{"compound": "4H-SiC", "system": "substitutional gallium impurity at the carbon site (Ga(C)), on the 2b site with 4 Si neighbours at a mean 1.88 Å", "method": "DD-RSH-CAM", "closest gallium–silicon distance, charge state +3 [angstrom]": 2.27, "displacement of Ga from the lattice site in charge state +3 [angstrom]": 0.08, "closest gallium–silicon distance, charge state +2 [angstrom]": 2.26, "displacement of Ga from the lattice site in charge state +2 [angstrom]": 0.01, "closest gallium–silicon distance, charge state +1 [angstrom]": 2.18, "displacement of Ga from the lattice site in charge state +1 [angstrom]": 0.07}